{"formula": "BeMnF6", "sg": "Imm2", "xc": "r2SCAN+U", "V_avg (vs. Li, lower cutoff 1.5 V) [V]": 3.35, "gravimetric Li capacity (1.5 V lower cut-off) [mAh/g]": 602, "ΔV/V (Li half-cell, discharged to 1.5 V) [%]": 19}
{"formula": "CuTe2Cl", "sg": "P21/c", "experiment": "optical gap 1.2 eV (single crystal, 298 K, spectral reflectance)", "xc": "optB86b-vdW", "theoretical energy gap [eV]": 0.43}